DFT results

With r2SCAN+rVV10 with HSE06 band edges, we obtain for Pt(111) on a Si2N2O(110) substrate a φBn of 4.58 eV.

With r2SCAN+rVV10 with HSE06 band edges, we obtain for Re(0001) on a Li-ended LiAlO2(101) substrate a φBn of 2.73 eV.

With HSE06, we obtain for Pt substituting for Ti at the TiC(111)/4H-SiC(0001) interface (3.05×10¹⁴ per cm²) (remark: the cell has a built-in field; a lone dopant may differ; an idealized interface; the same calculation in r2SCAN failed its lab check on Si and Ge) a barrier height for electrons (ΦB,n) of 0.80 eV and a SBH for holes of 2.34 eV.

With r2SCAN+rVV10 with HSE06 band edges, we obtain for P63mc MoN(10-11) on P31c Si3N4(10-10) (remark: this method failed a lab check: a barrier's change between two metals on one substrate) a φBn of 4.44 eV and a φBp of 1.71 eV.

Calculations on RhGa on diamond(110) with r2SCAN with HSE06 band edges (remark: this method failed its lab check) yield a φBn of 4.28 eV and a φBp of 1.02 eV.

With r2SCAN+rVV10 with HSE06 band edges, we obtain for CoS2(100) on a Sr2ZnN2(001) substrate (remark: this method failed a lab check: a barrier's change between two metals on one substrate) a φBn of 1.28 eV and a φBp of 0.35 eV.

With r2SCAN+rVV10 with HSE06 band edges, we obtain for P63/mcm Y5Si3(0001) on Pnma GeS(100) (remark: this method failed a lab check: a barrier's change between two metals on one substrate) a φBn of 0.96 eV and a φBp of 0.73 eV.

Calculations on the PtSi/Ge(110) interface with r2SCAN with HSE06 band edges yield a φBn of 0.62 eV and a φBp of 0.04 eV.

Calculations on the 1L-WSe2–a-Zr0.7P0.3O1.31N0.56 interface with r2SCAN with hybrid band edges (remark: a learned potential made the glass; this method failed its lab check) yield an electron tunneling barrier of 0.914 eV and a hole tunneling barrier of 1.806 eV.

With r2SCAN+rVV10 with HSE06 band edges, we obtain for the RuO2(110)/1L-PdS2 contact (remark: this method failed a lab check: a barrier's change between two contacts, against spectra) a φBn of 1.206 eV and a φBp of 1.031 eV.

Calculations on Cr(111) on a HfS2(0001) substrate with r2SCAN+rVV10 with HSE06 band edges (remark: this method failed a lab check: a barrier's change between two metals on one substrate) yield a φBn of 0.25 eV and a φBp of 1.60 eV.

With HSE06, we obtain for Bi_Si at the C54-TiSi2(311)/Si(111) interface (1.3×10¹⁴ per cm²) (remark: an idealized interface; the same calculation in r2SCAN failed its lab check) a barrier height for electrons (ΦB,n) of 0.30 eV and a SBH for holes of 0.85 eV.

With r2SCAN+rVV10 with HSE06 band edges, we obtain for I4/mmm TaNi2(001) on Fdd2 Ba3P4(100) (remark: this method failed a lab check: a barrier's change between two metals on one substrate) a φBn of 0.31 eV and a φBp of 0.76 eV.

With r2SCAN+rVV10 with HSE06 band edges, we obtain for P4/mmm TiAl(101) on Pmn21 Cu2CdGeS4(010) (remark: this method failed a lab check: a barrier's change between two metals on one substrate) a φBn of 0.83 eV and a φBp of 0.87 eV.

Calculations on Mo3Ge(110) on a RbO(001) substrate with r2SCAN+rVV10 with HSE06 band edges (remark: this method failed a lab check: a barrier's change between two metals on one substrate) yield a φBn of 2.66 eV and a φBp of 0.84 eV.

Calculations on the ZrGa2/GaAs(001) interface with r2SCAN with HSE06 band edges (remark: this method failed its lab check) yield a φBn of 0.38 eV and a φBp of 0.85 eV.

With r2SCAN with HSE06 band edges, we obtain for the V3Ge/CdSe(0001) interface (remark: this method failed its lab check) a φBn of -0.59 eV and a φBp of 2.01 eV.

With r2SCAN with HSE06 band edges, we obtain for the Cd/InGaP2(001) interface (remark: this method failed a lab check: a barrier's change between two contacts on one III–V crystal; this method failed a lab check: a barrier's change between two nitrides or other such compounds on Si or Ge) a φBn of 1.27 eV and a φBp of 0.46 eV.

With r2SCAN+rVV10 with HSE06 band edges, we obtain for Sn(100) on a corundum-structured Al2O3(01−12) substrate a φBn of 3.95 eV.

With r2SCAN+rVV10 with HSE06 band edges, we obtain for PdCu3(100) on a RuS2(100) substrate (remark: this method failed a lab check: a barrier's change between two metals on one substrate) a φBn of 0.17 eV and a φBp of 1.58 eV.

With r2SCAN with HSE06 band edges, we obtain for the NiSi2/Si(001) interface, with P segregated at the interface (remark: this method failed its lab check) a φBn of -0.07 eV and a φBp of 1.19 eV.

Calculations on the ZrAs/AlN(0001) interface with r2SCAN with HSE06 band edges (remark: this method failed its lab check) yield a φBn of 2.28 eV and a φBp of 3.32 eV.

Calculations on the RhO2/β-Ga2O3(001) interface with r2SCAN with HSE06 band edges (remark: this method failed its lab check) yield a φBn of 2.44 eV and a φBp of 1.74 eV.

With r2SCAN with HSE06 band edges, we obtain for the V2AlC/H-terminated diamond(111) interface (remark: this method failed its lab check) a φBn of 4.43 eV and a φBp of 0.87 eV.

With r2SCAN with hybrid band edges, we obtain for the Si3Ge–a-Al2Mg2O5 interface (remark: a learned potential made the glass; this method failed its lab check) an electron tunneling barrier of 1.688 eV and a hole tunneling barrier of 3.988 eV.

Calculations on Hf2Ni on AlGaN2(0001) with r2SCAN with HSE06 band edges (remark: this method failed its lab check) yield a φBn of 0.26 eV and a φBp of 3.92 eV.

With r2SCAN with hybrid band edges, we obtain for the Si–a-Si0.8B0.2O1.9 interface (remark: a learned potential made the glass; this method failed its lab check) an electron tunneling barrier of 3.015 eV and a hole tunneling barrier of 5.987 eV.

With r2SCAN with HSE06 band edges, we obtain for the CuAl2/6H-SiC(0001) interface (remark: this method failed its lab check) a φBn of 1.19 eV and a φBp of 1.72 eV.

With r2SCAN+rVV10 with HSE06 band edges, we obtain for TiAlN2(001) [rock salt (100)] on a HoNiSb(100) substrate (remark: this method failed a lab check: a barrier's change between two metals on one substrate; 4f levels left out) a φBn of 0.17 eV and a φBp of 0.25 eV.

Calculations on amorphous Al0.8Zr0.2O1.6 on GaN with r2SCAN with hybrid band edges (remark: a learned potential made the glass; this method failed a lab check: barrier for electrons) yield an electron tunneling barrier of 2.537 eV.

With r2SCAN+rVV10 with HSE06 band edges, we obtain for WSi2(101) on an Al4CO4(010) substrate (remark: this method failed a lab check: a barrier's change between two metals on one substrate) a φBn of 1.60 eV and a φBp of 3.61 eV.

Calculations on Rh(111) on a tetragonal zirconia-structured HfO2(101) substrate with r2SCAN+rVV10 with HSE06 band edges yield a φBn of 2.95 eV.